{"compound": "monoclinic hafnia", "system": "W_Hf-Si_Hf pair, overall spin moment 1 μB when the defect charge is -1, 2 μB when it is -2, metastable arrangement when it is -1", "method": "HISS", "remark": "may be a broken-symmetry spin state; a lower electronic state was found; such barriers missed their lab check, and real ones can be far lower", "classical capture barrier from the configuration-coordinate curves (electron capture at charge -1) [eV]": 0.03, "Marcus capture barrier (electron capture at charge -1) [eV]": 0.02}
{"compound": "bare Ru(0001) surface", "system": "C atom (bonded to 3 H and C, and to Ru of the surface) of intact adsorbed Mo(NtBu)2(NMe2)2, adsorbed at a surface density of 0.63 × 10¹⁴ per cm²", "method": "r2SCAN on r2SCAN+rVV10 geometries", "remark": "partly dissociated, with a bond stretched by over 18%", "Bader charge of C (ground state) [e]": -0.08, "Bader charge of C (with the core hole, counting its charge) [e]": -1.12, "adsorbate's gain of Bader electrons with the core hole (which overstates the charge transfer)": 0.57}
{"compound": "germanium (Ge)", "system": "Hᵢ-Sn_Ge pair, at the measured lattice, charge 0, spin 1/2, about C3v symmetry, nucleus: Ge with 4 Ge at 2.45 to 2.46 Å, 9.14 Å from the atom with the most spin, mean of 3 alike", "method": "HSE06", "remark": "this charge is never the stable one; sensitive to the k-mesh", "net spin on the atom (in its Voronoi cell) [electrons]": 0.007, "net s spin on the atom (in its PAW sphere) [electrons]": 0.001, "net p spin on the atom (in its PAW sphere) [electrons]": 0.004}
{"compound": "gaseous Cr(C6H6)", "system": "name: (benzene)chromium", "method": "B2GP-PLYP-D3(BJ)//ωB97X-D3(BJ)", "remark": "not checked against measurements; spin-contaminated", "vertical electron affinity [eV]": -0.11}
{"compound": "InP (F-43m) with Sc on 3.12% of the In sites (6.1×10²⁰ cm⁻³)", "system": "periodic array of neutral dopants, at the undoped r2SCAN+rVV10 lattice, no spin-orbit coupling", "method": "LAK on r2SCAN geometries", "remark": "not checked against measurements", "shift of the valence band edge on doping (aligned at the host's cores) [eV]": -0.065, "spectral weight kept by the valence band edge [%]": 96, "share of the valence band edge on Sc [%]": 2.3, "shift of the conduction band edge on doping (aligned at the host's cores) [eV]": 0.057, "spectral weight kept by the conduction band edge [%]": 96, "share of the conduction band edge on Sc [%]": 0.2}
{"compound": "reconstructed a-Al₂O₃ surface with OH, where Cl has displaced OH at 5.4 per square nanometre", "system": "recoil ejection of AlCl2 from the surface, 1.11 nm² cell, 0 K, one simulation of a 23.68 eV kick along the outward normal to the whole AlCl₂ unit, which is anchored by 2 Al-O bonds and whose Al sits 1.77 Å below the top atom", "method": "r2SCAN molecular dynamics", "remark": "a learned potential made the glass", "largest displacement in the slab (as the AlCl2 comes clear) [Å]": 2.03}
{"compound": "ferroelectric lithium tantalate", "space_group": "No. 161", "system": "Pt_Li", "method": "r2SCAN with HSE06 band edges", "remark": "spin-orbit coupling matters here, and is left out; less sure for a partly filled d or f shell; the host's gap is unsure", "transition level above valence band (+3/+1) [eV]": 3.24, "transition level below conduction band (+3/+1) [eV]": 2.20, "transition level above valence band (+1/-1) [eV]": 3.42, "transition level below conduction band (+1/-1) [eV]": 2.02}
{"compound": "Al(CH3CH(CH2)CH3)Br2 adsorbed on Al-terminated D023-ZrAl3(110)", "method": "optB88-vdW//rev-vdW-DF2", "remark": "the same calculation in rev-vdW-DF2 missed its lab check", "adsorption energy (negative if bound) [eV]": -2.20, "formation energy (against Al(s), HBr(g), CH4(g) and H2(g)) [eV]": -2.05}
{"compound": "sixth intermediate in the aqueous cleavage of the Si-N bond of Si(OSiH3)2(NH2)-NHSiH3 (a cluster model of silicon oxynitride) by HF with H3PO4", "system": "3 further explicit waters, etchant at 1 mol/L, its parts already together, associative path; at this point: adduct", "method": "ωB97M-V/SMD//B3LYP-D4", "Si-N Wiberg bond order (bond to the leaving group)": 0.45, "intrinsic atomic orbital charge on the central Si [e]": 1.82, "intrinsic atomic orbital charge on the leaving N [e]": -0.92, "Si-F Wiberg bond order (new bond)": 0.50}
{"compound": "aq. reaction producing Si(GeH₃)₃(ONH₂) + H₂ from NH₂OH + SiH(GeH₃)₃", "system": "1 M undissociated species in pure water, implicit solvent only", "method": "LC-ωPBE-D3(BJ)/SMD//B3LYP-D4", "remark": "checked against only a few measurements", "Gibbs energy of reaction at 25 °C [kJ/mol]": -26.7}
{"compound": "amorphous InGaZnO_x (In/Ga/Zn molar ratio 2/1/2)", "system": "In atom (bonded to 5 O; 2.78 Å from the defect) at an O vacancy holding one H (charge +1; as H on metal; the missing O was bonded to 1 In and 3 Zn; nearest metals Zn at 1.9 Å, Zn at 2.3 Å, Zn at 2.5 Å, In at 2.8 Å and Zn at 3.8 Å)", "method": "r2SCAN", "remark": "such values missed their lab check, which had only other elements; a learned potential made the glass; the sign means little, as η is near 1", "quadrupole coupling C_Q of ¹¹⁵In [MHz]": 328, "field-gradient asymmetry η": 0.94}
{"compound": "amorphous InGaZnO_x (In/Ga/Zn molar ratio 5/1/6)", "system": "O atom (bonded to 1 In, 1 Ga and 2 Zn; to 1 In and 3 Zn without the defect; 3.43 Å from the defect) at an O vacancy holding one H (charge +1; as H on metal; the missing O was bonded to 4 Zn; nearest metals Zn at 1.9 Å, Zn at 1.9 Å, Zn at 1.9 Å, Zn at 2.2 Å and Ga at 3.4 Å)", "method": "LAK on r2SCAN geometries", "remark": "such values missed their lab check; a learned potential made the glass", "quadrupole coupling C_Q of ¹⁷O [MHz]": 2.25}
{"compound": "a-In-Zn-O (cation ratio In:Zn = 2:1)", "system": "Zn atom (bonded to 4 O at 1.97 to 2.01 Å), melt-quench model no. 6, without defects", "method": "r2SCAN", "remark": "such values missed their lab check; a learned potential made the glass", "quadrupole coupling C_Q of ⁶⁷Zn [MHz]": -15.8, "field-gradient asymmetry η": 0.26}
{"compound": "α-cristobalite SiO2(101) with 4.9 single silanols per nm²", "system": "reaction O-AlMeCl* + O3 → O-AlCl(CH2-OOOH)* (oxidant's insertion; following O-H* + AlMe2Cl → O-AlMeCl* + CH4; the grafted Al is bonded to one O and one OH of the surface), 1.63 nm² cell", "method": "transition-state theory on RPBE//r2SCAN+rVV10", "remark": "not checked against measurements; one determinant describes ozone poorly; the saddle may be that of another motion", "log10 of the rate of crossing the barrier in s⁻¹ (from the gas at 1 Torr, per free site, 100 °C)": -8.0, "log10 of the rate of crossing the barrier in s⁻¹ (from the gas at 1 Torr, per free site, 200 °C)": -5.9, "log10 of the rate of crossing the barrier in s⁻¹ (from the gas at 1 Torr, per free site, 300 °C)": -4.5, "log10 of the rate of crossing the barrier in s⁻¹ (from the gas at 1 Torr, per free site, 400 °C)": -3.4}
{"compound": "single H trapped at an O vacancy in amorphous Sn–Zn–O with an Sn:Zn cation ratio of 1:1", "system": "averaged across sites", "method": "r2SCAN + transition-state theory", "remark": "a learned potential made the glass; not checked against measurements; in r2SCAN it would probably ionise first at some sites", "log10 of the lowest-barrier hop's rate per second (charge +1, from H on metal to a hydroxyl, at 100 °C)": 2.3, "log10 of the lowest-barrier hop's rate per second (charge +1, from H on metal to a hydroxyl, at 250 °C)": 5.4, "log10 of the lowest-barrier hop's rate per second (charge +1, from H on metal to a hydroxyl, at 400 °C)": 7.1}
{"compound": "a-In-Ga-O (cation ratio In:Ga = 3:1)", "system": "O atom (bonded to 3 In and 1 Ga; 3.05 Å from the defect) at interstitial H (charge +1; as a hydroxyl; nearest metals In at 2.5 Å, In at 2.7 Å, In at 2.9 Å, In at 3.0 Å and In at 3.1 Å)", "method": "r2SCAN", "remark": "such values missed their lab check; a learned potential made the glass", "quadrupole coupling C_Q of ¹⁷O [MHz]": 2.82, "field-gradient asymmetry η": 0.80}
{"compound": "amorphous InGaZnO_x (In/Ga/Zn molar ratio 3/2/1)", "system": "O atom (bonded to 1 In and 2 Ga; 2.99 Å from the defect) at an O vacancy holding one H (charge -1; as H on metal; the missing O was bonded to 1 In and 2 Ga; nearest metals Ga at 1.8 Å, In at 2.4 Å, Ga at 2.8 Å, In at 3.4 Å and Ga at 3.5 Å)", "method": "HSE06 on r2SCAN geometries", "remark": "such values missed their lab check; a learned potential made the glass; it may ionize in a larger cell; metals trap two of the electrons, and in HSE06 such forms are almost never as stable as charge +1", "quadrupole coupling C_Q of ¹⁷O [MHz]": -4.79}
{"compound": "gallium(III) nitride (GaN)", "system": "Cd_Ga-As_N pair, charge 0, spin 1/2, about Cs symmetry, nucleus: As with 3 Ga at 2.27 to 2.28 Å and 1 Cd at 2.47 Å, part of the defect and with the most spin", "method": "DD-PBE0 on HSE06 geometries", "remark": "the isotropic part lacks core polarization", "isotropic ⁷⁵As hyperfine coupling a [MHz]": 20.1, "axial ⁷⁵As hyperfine coupling b (A∥ = a + 2b) [MHz]": 190}
{"compound": "m-zirconium dioxide", "system": "Cr_Zr, charge -1, spin 3/2, about C1 symmetry, nucleus: Zr with 7 O at 2.05 to 2.31 Å, 3.3 Å from the atom with the most spin", "method": "r2SCAN on HSE06 geometries", "net spin on the atom (in its Voronoi cell) [electrons]": 0.006}
{"compound": "the reaction HfHCpCl2* → HfCpCl2* + H* on Hf/N-terminated HfN(100)", "method": "harmonic transition-state theory on rev-vdW-DF2", "remark": "this method missed its lab check on barriers", "log10 of the forward rate constant in s⁻¹ (200 °C)": 3.1, "log10 of the forward rate constant in s⁻¹ (300 °C)": 4.9, "log10 of the forward rate constant in s⁻¹ (400 °C)": 6.2, "log10 of the backward rate constant in s⁻¹ (300 °C, per site at unit coverages)": 10.3}
{"compound": "HZO (HfZrO₄)", "space_group": "No. 7", "system": "S_O, 2Hf+2Zr-coordinated O site (mean 2.19 Å), net spin polarization 0 μB in the +6 charge state and 1 μB in the +5 charge state", "method": "DD-r2SCAN", "remark": "it has rearranged away from the named sites; one charge is never the lowest (negative U); an unsure charge correction; a lower structure may be missing; such values missed their lab check", "relaxation energy (charge +6, from the geometry of charge +5) [eV]": 2.61, "Huang Rhys factor (charge +6, from the geometry of charge +5)": 43, "effective phonon energy (charge +6, along the +6/+5 configuration coordinate) [meV]": 58, "relaxation energy (charge +5, from the geometry of charge +6) [eV]": 1.62, "Huang Rhys factor (charge +5, from the geometry of charge +6)": 49, "effective phonon energy (charge +5, along the +6/+5 configuration coordinate) [meV]": 29}
{"compound": "amorphous InGaZnO_x (In/Ga/Zn molar ratio 1/3/6)", "system": "O atom (bonded to 1 In, 1 Ga and 1 Zn; 2.90 Å from the defect) at an O vacancy (charge 0; the missing O was bonded to 1 In, 1 Ga and 2 Zn; nearest metals Zn at 1.6 Å, Zn at 1.7 Å, In at 2.2 Å, Ga at 2.4 Å and Zn at 2.8 Å)", "method": "r2SCAN", "remark": "such values missed their lab check; a learned potential made the glass", "quadrupole coupling C_Q of ¹⁷O [MHz]": 5.56, "field-gradient asymmetry η": 0.30}
{"compound": "O-vacancy defect near the interface between Al₂O₃ and Al₀.₂₅Ga₀.₇₅N(0001)", "system": "1.1 Å into the amorphous Al2O3 from interface 2, the N face, (000-1), of Al0.25Ga0.75N against Al2O3, total charge +2, reaction: among the atoms of H in the O vacancy + H on a nearby anion, a step that breaks Al-O, Al-O, O-Al and O-H and forms O-H", "method": "HISS + transition-state theory with a kT/h prefactor", "remark": "one path at one site in one model; a more direct path may be much lower; not checked against measurements", "log10 of the zero-point-corrected forward rate per second (at 125 °C)": -9.4, "log10 of the zero-point-corrected forward rate per second (at 400 °C)": -0.1, "log10 of the zero-point-corrected reverse rate per second (at 125 °C)": -15.3, "log10 of the zero-point-corrected reverse rate per second (at 400 °C)": -3.5}
{"compound": "(0001) surface of β-Si₃N₄ covered with NH₂ (6.0 nm⁻²) and NH (6.0 nm⁻²)", "system": "reaction Al-N-H* + AlMe3 → Al-N-AlMe2* + CH4 (next cycle's ligand exchange; following N-H* + AlMe3 → N-AlMe2* + CH4 and then N-AlMe2* + NH3 → N-AlMe(NH2)* + CH4 and then N-AlMe(NH2)* + NH3 → N-Al(NH2)2* + CH4; the grafted Al is bonded to one N and two NH2 of the surface), calculated in a cell of 1.50 square nanometers", "method": "transition-state theory on HSE06-D3(BJ)//r2SCAN+rVV10", "remark": "r2SCAN+rVV10 missed its lab check on barriers; other bonds change too", "log10 of the rate of crossing the barrier in s⁻¹ (from the gas at 1 Torr, per free site, 400 °C)": 4.5, "log10 of the rate constant of crossing the barrier in s⁻¹ (from the adsorbed state, 100 °C)": -1.8, "log10 of the rate constant of crossing the barrier in s⁻¹ (from the adsorbed state, 200 °C)": 1.2, "log10 of the rate constant of crossing the barrier in s⁻¹ (from the adsorbed state, 300 °C)": 3.2, "log10 of the rate constant of crossing the barrier in s⁻¹ (from the adsorbed state, 400 °C)": 4.6}
{"compound": "a-In-Ga-O (cation ratio In:Ga = 1:1)", "system": "Ga atom (with a share of the trapped electrons; neighbours O at 1.85 and 1.88 Å; H at 1.60 Å; nearest metal In at 2.57 Å; 1.27 Å from the defect) at an O vacancy with one H 2.4 Å away (charge -1; as H on metal; the missing O was bonded to 1 In and 2 Ga; the metals nearest to the vacant site are Ga at 1.3 Å, In at 1.9 Å, Ga at 2.2 Å, Ga at 3.6 Å and In at 3.6 Å)", "method": "HSE06 on r2SCAN geometries", "remark": "such values missed their lab check; a learned potential made the glass; metals trap two of the electrons, and in HSE06 such forms are almost never as stable as charge +1; the sign means little, as η is near 1", "quadrupole coupling C_Q of ⁷¹Ga [MHz]": -15.6, "field-gradient asymmetry η": 0.91}
{"compound": "a-In-Zn-O (cation ratio In:Zn = 1:2)", "system": "H atom (neighbours Zn at 1.81 Å (which has 4 O), In at 1.90 Å (4 O); nearest O at 2.54 and 2.59 Å) at an O vacancy with one H 4.2 Å away (charge -1; as H on metal; the missing O was bonded to 2 In and 2 Zn; the metals nearest to the vacant site are In at 1.6 Å, Zn at 2.0 Å, Zn at 2.5 Å, In at 3.1 Å and Zn at 3.3 Å)", "method": "LAK on r2SCAN geometries", "remark": "such values missed their lab check, which had only other elements; a learned potential made the glass; it may ionize in a larger cell; metals trap two of the electrons, and in HSE06 such forms are almost never as stable as charge +1; the sign means little, as η is near 1", "quadrupole coupling C_Q of ²H [MHz]": 0.031, "field-gradient asymmetry η": 0.90}
{"compound": "(001)-oriented Si with an otherwise H-saturated 2×1 surface reconstruction", "system": "reaction Sb(CH3)3(g) → Sb(CH3)2* + CH3* (dissociative adsorption) at the two atoms of one dimer (bare Si and bare Si), calculated in a cell of 2.36 square nanometers", "method": "RPBE//r2SCAN+rVV10", "remark": "r2SCAN+rVV10 missed its lab check on barriers", "activation barrier (from the adsorbed state) [eV]": 1.30, "transition-state energy (relative to the separated reactants) [eV]": 0.82, "reverse barrier [eV]": 2.86}
{"compound": "HBr/GaP(110) adsorption system with a bare substrate", "system": "not dissociated, surface concentration 0.80E14 cm-2", "method": "r2SCAN+rVV10", "remark": "at best metastable, as a reacted form is lower in r2SCAN+rVV10", "deformation energy of the surface [eV]": 0.04, "deformation energy of the adsorbate [eV]": 0.00, "interaction energy of the deformed adsorbate and surface [eV]": -0.47, "nonlocal dispersion term of the adsorption energy [eV]": -0.15, "zero-point energy change on adsorption [eV]": 0.04, "highest harmonic wavenumber of the adsorbate [cm-1]": 2542}
{"compound": "an As vacancy near the interface of pseudomorphic In0.5Al0.5As on In0.5Ga0.5As(001)", "system": "3.7 Å into the In0.5Ga0.5As from interface 1, at a site bonded to 2 Ga + 2 In", "method": "HSE06", "remark": "one site in one model; one charge is only metastable; not converged with the cell's size; this method missed its lab check; includes rebonding", "vertical level above valence band of In0.5Ga0.5As (charge -1 to -2) [eV]": 1.59, "relaxation energy after the vertical transition (charge -1 to -2) [eV]": 0.41, "vertical level above valence band of In0.5Ga0.5As (charge -2 to -1) [eV]": 0.68, "relaxation energy after the vertical transition (charge -2 to -1) [eV]": 0.50, "mass-weighted displacement ΔQ between the charge states (-1/-2) [amu^½ Å]": 9.1}
{"compound": "InGaZnO₄ in a low-density amorphous state at 5.24 g/cm³", "system": "O atom (bonded to 2 In and 1 Zn; 3.61 Å from the defect) at an O vacancy with one H 2.8 Å away (charge -1; as H on metal; the missing O was bonded to 2 Ga and 2 Zn; the metals nearest to the vacant site are Ga at 1.5 Å, Ga at 1.6 Å, Zn at 2.5 Å, Zn at 2.8 Å and Ga at 3.6 Å)", "method": "HSE06 on r2SCAN geometries", "remark": "such values missed their lab check; a learned potential made the glass; metals trap two of the electrons, and in HSE06 such forms are almost never as stable as charge +1", "quadrupole coupling C_Q of ¹⁷O [MHz]": 3.40}
{"compound": "GaF₃ (01-12) facet at its site of sixfold coordination", "system": "reaction Ga(acac)2* + F* + Sn(acac)2(g) → Ga(acac)3* + SnF(acac)(g) at a top Ga atom (originally bonded to 6 F), simulation cell with a 2.01 nm² cross-section parallel to the surface", "method": "HSE06-D3(BJ)//r2SCAN+rVV10", "remark": "not checked against measurements; a state may be metastable", "reaction energy of the ligand's uptake [eV]": 0.88}
{"compound": "OsAl", "space_group": "No. 221", "system": "freestanding (110) thin film (t = 4.03 nm), 19-layer slab at 300 K, current in the [1-10] direction", "method": "PBEsol on rescaled r2SCAN geometries", "remark": "not checked against measurements", "ballistic conductance per width (Fermi level shifted by -0.2 eV) [G₀/nm]": 51.6, "ballistic conductance per width (Fermi level shifted by -0.1 eV) [G₀/nm]": 49.4, "ballistic conductance per width (Fermi level shifted by +0.1 eV) [G₀/nm]": 46.4, "ballistic conductance per width (Fermi level shifted by +0.2 eV) [G₀/nm]": 44.8}